First-principles data

With TM, we obtain for hexagonal TiNbGaC in P-6m2 a calculated E_gap of 0.0 eV. Calculations on monoclinic ordered Ga0.25Al0.75P0.5Sb0.5 in Cm ((001) biaxial strain, ε_∥ = +3%, ε_⊥ = 0) with HSE06 yield a calculated E_gap of 0.7 eV. Calculations on monoclinic ordered KInS1.5Te0.5 in C2 (-1% (010) biaxial strain) with PBEsol yield a calculated E_gap of 1.8 eV. With HSE06, we obtain for In3PBi2 in P4/mmm a calculated E_gap of 0.0 eV. Calculations on tetragonal Hf2ZrSiO8 in P-42m with HSE06 yield a calculated E_gap of 5.6 eV. With r2SCAN, we obtain for Mn2N in Pnnm a calculated E_gap of 0.0 eV. Calculations on monoclinic KRuO3 in P21/c with HSE06 yield a calculated E_gap of 2.3 eV. With PBEsol+SOC, we obtain for tetragonal LaY3Ag2 in P4/mmm (uniaxial [110] strain of +3.6%) a calculated E_gap of 0.0 eV.